Calculated properties

a single Pt adatom on monolayer h-BN under 1.5% of biaxial tension by rev-vdW-DF2 (remark: the same calculation in r2SCAN+rVV10 missed its lab check on metal adatoms) => adsorption energy referenced to the isolated gas-phase atom (negative if bound) -1.903 eV
cubic Y$_2$O$_3$ (Ia$\bar{3}$, No. 206), Cl-for-O substitution, net spin 0 μB at charge +1 and 1 μB at charge 0 by DD-r²SCAN => configuration coordinate displacement ΔQ for the +1/0 transition 2.78 amu^½ Å, largest single-atom relaxation between charge states +1 and 0 0.14 Å
tetragonal polymorph of ZrO$_2$ (P42/nmc) with 6.25% of its cation sites taken by La and 6.25% by Nb, clamped to the polar phase's (001) plane at -2% biaxial strain, in its own lowest orientation, one quasi-random Zr28La2Nb2O64 cell by r²SCAN (remark: the same calculation in r2SCAN+rVV10 missed its lab check) => total energy difference with respect to the Pca2_1 ferroelectric film -8.4 meV per formula unit
β-Si$_3$N$_4$ (0001) facet functionalized with NH$_2$ at 6.0/nm² and NH at 6.0/nm², C atom (in a molecule with no bond to the surface; bonded to H and 2 C) of intact adsorbed 2,2,6,6-tetramethyl-3,5-heptanedione (enol), coverage 0.67 per nm² by PBEsol ΔSCF on r²SCAN+rVV10 geometries (remark: not checked against measurements) => core-level C 1s binding-energy shift (relative to C bonded to H and 2 C in gaseous Hthd) -0.68 eV
HfZrO4 (Pc), Mg on Hf's site next to Si on Hf's site, polar orthorhombic phase, Hf and Zr in alternate (001) planes, charge -1, spin 1/2, about C1 symmetry, nucleus: Zr with 7 O at 2.10 to 2.22 Å, 2.15 Å from the atom with the most spin by PBEsol on HSE06 geometries (remark: this charge is never the stable one; the sign means little, as η is near 1) => C$_Q$(⁹¹Zr) -17.3 MHz
one C atom on a free-standing trigonal-prismatic (1H) WSe$_2$ monolayer with one missing Se in each face at the closest possible spacing by RPBE-D3(0) on r²SCAN+rVV10 geometries (remark: r2SCAN+rVV10 missed the one such barrier measured; bonds of the sheet break open; only between two bound sites, not for getting free; partly strain, at r2SCAN+rVV10's lattice constant) => energy barrier from its landing spot through the sheet to the opposite side 0.37 eV
clean TiN(100) surface, surface Ti atom (bonded to 5 N, and to N of the adsorbate; level with the adsorbate-free surface's top heavy atom) beside the adsorbed product of the step SiH3(NSi2H6) → SiH3* + NSi2H6*, coverage 0.86 per nm² by RPBE ΔSCF on r²SCAN+rVV10 geometries (remark: its lab check passed, but had no case like this; the program warned about the relaxation's electronic state; its calibration, in a metal, may not carry over; the product may have lower forms) => Ti 2p3/2 core-level binding energy relative to E$_F$ (calibrated against one experimental peak) 454.88 eV
reaction Ni(CH2CHCH2)(Cp)* → Ni(Cp)* + CH2CHCH2* on Ni/Si-terminated NiSi(111) precovered with 1.7 CH2CHCH2 per nm², 1.16 nm² cell by optB88-vdW//rev-vdW-DF2 (remark: the same calculation in rev-vdW-DF2 missed its lab check on clean surfaces' barriers; only an estimate, as no saddle converged) => forward activation barrier from the adsorbed reactant 0.40 eV, E$_a$,app (from the gas-phase reactant) -1.61 eV
metathesis reaction ZrHCl$_3$ + BH$_3$ → ZrH$_2$Cl$_2$ + BH$_2$Cl in the gas phase by collision-limit rate theory on PBE0-D3(BJ)//ωB97X-D3(BJ) (remark: not checked against measurements; no saddle was found, and the real rate may be far lower; the pair may be trapped as a complex) => log10 of an upper bound on the high-pressure-limit rate coefficient in cm³ molecule⁻¹ s⁻¹ at 100 °C -23.9, log10 of an upper bound on the high-pressure-limit rate coefficient in cm³ molecule⁻¹ s⁻¹ at 200 °C -20.5, log10 of an upper bound on the high-pressure-limit rate coefficient in cm³ molecule⁻¹ s⁻¹ at 300 °C -18.3, log10 of an upper bound on the high-pressure-limit rate coefficient in cm³ molecule⁻¹ s⁻¹ at 400 °C -16.8
a-GaZnO (Ga:Zn = 1:2), Zn atom (bonded to 4 O; 2.85 Å from the defect) at interstitial H (charge +1; as a hydroxyl; nearest metals Zn at 2.4 Å, Zn at 2.4 Å, Zn at 2.4 Å, Ga at 2.6 Å and Zn at 2.8 Å) by LAK on r²SCAN geometries (remark: such values missed their lab check; a learned potential made the glass; includes a lasting rearrangement of the glass) => ⁶⁷Zn quadrupolar coupling constant C_Q 23.8 MHz
Ti-doped polar orthorhombic Hf$_{0.75}$Zr$_{0.25}$O$_2$ (Pca2₁) with Ti on 6.25% of cation sites, stress-free, one quasi-random Hf23Zr7Ti2O64 cell, uniform polarization reversal with the polar and spacer layers swapping roles by r²SCAN+rVV10 (remark: not checked against measurements) => energy difference between the reversed and initial states at fixed dopant positions -1.3 meV per formula unit, half the switched polarization along c 53.8 μC cm⁻²
reaction Ru(cod)(CO)3* → Ru(cod)(CO)2* + CO* on Ru(0001) precovered with 10.1 H per nm², 1.59 nm² cell, cod: 1,5-cyclooctadiene by harmonic transition-state theory on RPBE//rev-vdW-DF2 (remark: a bond is so stretched that an adsorbate may be little more than its pieces; a ligand is bound by another atom than usual; the search may have missed a lower arrangement of the layer; may be too fast, as any rise to the separated fragments isn't counted) => log10 of the forward rate constant in s⁻¹ at 200 °C 13.0, log10 of the forward rate constant in s⁻¹ at 300 °C 13.0, log10 of the forward rate constant in s⁻¹ at 400 °C 13.0
a-InZnO (In:Zn = 2:1), In atom (bonded to 5 O; 2.98 Å from the defect) at an O vacancy (charge +2; the missing O was bonded to 2 In and 1 Zn; nearest metals In at 2.4 Å, Zn at 2.6 Å, In at 2.8 Å, In at 3.0 Å and In at 3.1 Å) by r²SCAN (remark: not checked against measurements; a learned potential made the glass; without the cell's charged background, about 0.2 eV higher per unit of positive charge; with the core hole its sign may differ) => In 1s binding energy shift in the initial-state approximation, relative to the In mean in the pristine film -0.42 eV, In 1s binding energy shift without final-state effects, relative to the same atom in the absence of the defect -0.06 eV
Ni$_2$Al$_3$ intermetallic (P$\bar{3}$m1, No. 164), Ge diffusion by exchange with a vacancy, starting from Ge on Ni's site and a vacancy of Ni, whose lowest pair has Ge moved to Al's site by PBEsol on r²SCAN geometries (remark: not checked against measurements; an upper bound; activation energies built on it missed their lab check) => migration barrier within the (001) plane 2.74 eV, upper bound on the migration barrier for three-dimensional diffusion 2.96 eV, E$_{saddle}$,max (solute hops) − E$_{min}$ (solute–vacancy pair) 1.85 eV
α-Ga$_2$O$_3$, K-for-Ga substitution by DD-RSH-CAM (remark: the host's gap may be too wide) => ε(1+/0) − E$_v$ 2.14 eV, E$_c$ − ε(1+/0) 3.76 eV, ε(0/1-) − E$_v$ 2.49 eV, E$_c$ − ε(0/1-) 3.41 eV, ε(1-/2-) − E$_v$ 2.89 eV, E$_c$ − ε(1-/2-) 3.01 eV
the gas-phase dissociative ionization e⁻ + Si(OMe)3(Me-amd) → Si(OMe)3⁺ + Me-amd + 2 e⁻, Me-amd: N,N'-dimethylacetamidinato by PBE0-D3(BJ)//ωB97X-D3(BJ) (remark: not checked against measurements) => thermodynamic threshold energy at 0 K 10.36 eV
breaking in water of the tantalum–oxygen bond of TaO(OH)$_2$-OTaO(OH)$_2$, a cluster mimicking Ta$_2$O$_5$, by NH$_2$OH binding through its own oxygen, 3 further explicit waters, etchant at 1 mol/L, a path on which the metal first binds the new group by LC-ωPBE-D3(BJ)/SMD//B3LYP-D4 (remark: this method missed its lab check; the change with temperature is unreliable; the metal has fewer neighbors than in many solids, so may react far more easily than its film; the metal may hold too few waters; ωB97M-V's barriers on metals are below measured ones; forms with a further bridge, which can be much lower, were left out) => log10 k (Eyring, per bond, k in s⁻¹, 80 °C, 1 M etchant) 3.3
amorphous indium gallium zinc oxide with an atomic ratio of In:Ga:Zn = 3:1:2, In atom (bonded to 5 O; to 6 O without the defect; 2.59 Å from the defect) at an O vacancy (charge +2; the missing O was bonded to 2 In, 1 Ga and 1 Zn; nearest metals In at 1.9 Å, Ga at 2.0 Å, In at 2.6 Å, In at 2.9 Å and Zn at 3.2 Å) by r²SCAN (remark: not checked against measurements; a learned potential made the glass; includes a lasting rearrangement of the glass; without the cell's charged background, about 0.2 eV higher per unit of positive charge; with the core hole its sign may differ) => In 1s binding energy shift in the initial-state approximation, relative to the In mean in the pristine film 0.46 eV, In 1s binding energy shift without final-state effects, relative to the same atom in the absence of the defect 0.25 eV
charge-compensated La-doped tetragonal HfO$_2$ (P42/nmc) with La on 12.5% of cation sites and vacancies on 3.12% of O sites, clamped to the polar phase's (001) plane at +2% biaxial strain, in its own lowest orientation, one quasi-random Hf28La4O62 cell by GGA-PBEsol (remark: not checked against measurements; the tetragonal cell is distorted, and is tetragonal only on average) => shortest lattice parameter of the pseudocubic cell 5.075 Å, intermediate pseudocubic lattice constant 5.193 Å, max(a$_{pc}$, b$_{pc}$, c$_{pc}$) 5.366 Å
pristine MgO(100), ordered monolayer of the carboxylic acid C9H18O2 (R-COOH → RCOO* + H*, R = octyl, H* on a surface anion) by r²SCAN+rVV10 on rev-vdW-DF2 geometries (remark: this kind of calculation missed its lab check) => coverage Γ of lowest E per molecule (tested at 3.25, 3.79 and 4.55) 4.55 molecules/nm²
gas-phase conversion of Ga(CH$_3$O)(CH$_3$)$_2$ to Ga(CH$_3$O)$_2$(CH$_3$) via protonolysis by CH$_3$OH with release of CH$_4$ by ωB97X-D3(BJ) => length of the new gallium–oxygen bond in the first reaction product 1.78 Å, Mayer bond order (MBO) of the newly formed Ga–O bond in the first product 1.09, net atomic charge of Ga in the first product by Hirshfeld partitioning 0.62 e, newly formed H–C bond distance in product 2 1.10 Å, H-C Mayer BO (bond formed, product 2) 1.00
sapphire (Al$_2$O$_3$), interstitial H paired with a Ca-for-Al substitution, in its lowest form at each charge by HSE (remark: the supercell may bias an open shell's anisotropy; not checked against measurements) => hydrostatic strain-induced shift in formation energy for charge state q = +1 at ΔV/V = -1.5%, with E$_F$ at the valence band maximum 349 meV, hydrostatic strain-induced shift in formation energy for charge state q = +1 at ΔV/V = +1.5%, with E$_F$ at the valence band maximum -347 meV, formation energy at -2% (001) biaxial strain relative to the unstrained crystal, charge state +1, Fermi level at the valence band maximum 857 meV, formation energy at +2% (001) biaxial strain relative to the unstrained crystal, charge state +1, Fermi level at the valence band maximum -638 meV, ΔE$_{form}$ (-1% strain, uniaxial stress ∥ [100], q = +1, E$_F$ at VBM, most stable orientation) 103 meV, ΔE$_{form}$ (+1% strain, uniaxial stress ∥ [100], q = +1, E$_F$ at VBM, most stable orientation) -149 meV
amorphous indium gallium zinc oxide with an atomic ratio of In:Ga:Zn = 3:1:1, O atom (bonded to 2 In and 2 Zn; 2.92 Å from the defect) at interstitial H (charge -1; as H on metal; nearest metals Zn at 1.6 Å, Ga at 1.8 Å, In at 3.1 Å, In at 3.3 Å and In at 3.3 Å) by r²SCAN (remark: such values missed their lab check; a learned potential made the glass; usually not the lowest form at this charge) => C_Q(¹⁷O) 2.25 MHz, electric-field-gradient (EFG) asymmetry η 0.73
Al/W co-substituted ZrO$_2$ (monoclinic, P21/c) with cation fractions of 12.5% and 6.25%, respectively, stress-free, one quasi-random Zr26Al4W2O64 cell by r²SCAN+rVV10 => average first-shell bond length of Al 1.900 Å
fully strained Si$_{0.5}$Ge$_{0.5}$ on Si(001), Si atom (bonded to 3 Si at 2.33 to 2.35 Å and 1 Ge at 2.38 Å; 3.0 Å from the defect's centre; 0.7 Å into the Si0.5Ge0.5 from the interface) at interstitial H (charge +1; at the interface) in a stack by HSE06 ΔSCF (remark: atoms' shifts narrowly missed their lab check; one small model of the interface; the frozen core made Si's shifts 12% too large in test molecules) => Si 2p chemical shift relative to the same atom in the absence of the defect 0.34 eV
amorphous indium gallium zinc oxide with an atomic ratio of In:Ga:Zn = 2:1:2, Zn atom (neighbours O at 1.92, 2.00 and 2.02 Å; H at 1.63 Å; nearest metal In at 3.05 Å; 1.63 Å from the defect) at an O vacancy holding one H (charge +1; as H on metal; the missing O was bonded to 3 In and 1 Zn; nearest metals In at 1.8 Å, Zn at 2.0 Å, In at 2.2 Å, Ga at 3.5 Å and Zn at 3.7 Å) by r²SCAN ΔSCF (remark: not checked against measurements; a learned potential made the glass; includes a lasting rearrangement of the glass; without the cell's charged background, about 0.2 eV higher per unit of positive charge) => Zn 2p chemical shift in binding energy, referenced to the average of all Zn sites in the defect-free film 0.23 eV
GaN (gallium nitride) (P6$_3$mc, No. 186), O on N's site at the perfect basal screw dislocation, Burgers vector 1/3⟨11-20⟩, line along ⟨11-20⟩, core structure: shuffle set, in the middle of a six-membered ring, one defect per 12.7 Å of line by dielectric-dependent r²SCAN hybrid on r²SCAN geometries (remark: the same calculation in r2SCAN missed its lab check in Si) => binding energy to the dislocation in charge state +1 (positive = attractive) 0.74 eV
wet-etch step in which aqueous HF cleaves the Si-H bond on silicon (modeled as the cluster Si(SiH$_3$)$_3$-H), 1 further explicit water, etchant at 1 mol/L, direct path with no adduct by DLPNO-CCSD(T)/CBS//B3LYP-D4 plus ωB97M-V/SMD solvation (remark: this method missed its lab check; the change with temperature is unreliable) => log10 k (Eyring, per bond, k in s⁻¹, 80 °C, 1 M etchant) -13.2
the reaction Ir(MeCp)(cod)* → Ir(cyclo[C(CH2)CHCHCHCH])(cod)* + H* on Ir(100), cod: 1,5-cyclooctadiene by harmonic transition-state theory on rev-vdW-DF2 (remark: this method missed its lab check on barriers; an adsorbate's ring lies on the surface, and has nearly left its metal) => log10 of the reverse rate constant in s⁻¹ at 300 °C, per site at unit coverages -22.3
Al$_2$Ca intermetallic (Fd$\bar{3}$m, No. 227), Al monovacancy paired with interstitial O by PBEsol + defect scattering theory (remark: not checked against measurements) => dρ_0/dc (c → 0) 24.4 μΩ cm per at.%
non-polar orthorhombic (Pbcn) HfO2 with Se on 3.12% of the anion sites, stress-free, Hf32O62Se2 cell by DFT-LDA (remark: not checked against measurements) => shortest lattice parameter of the pseudocubic cell 4.941 Å, intermediate pseudocubic lattice constant 5.172 Å, max(a$_{pc}$, b$_{pc}$, c$_{pc}$) 5.648 Å
zinc-blende SiC, Ti-for-C substitution, charge +1, 1 unpaired electron, Ti relaxed off the site, like an interstitial beside a vacancy, no free-carrier scattering, 1e20 defects/cm³ by r²SCAN + T-matrix and Boltzmann transport (remark: this method missed its lab check on dopants that give free carriers; the defect's scattering is probably a little low; leaves out scattering by the defect's spin or reorientation; may not be converged in the phonon mesh) => κ$_{ph}$ at T = 200 K 279 W m-1 K-1, κ$_{ph}$ at T = 400 K 150 W m-1 K-1, κ$_{ph}$ at T = 600 K 108 W m-1 K-1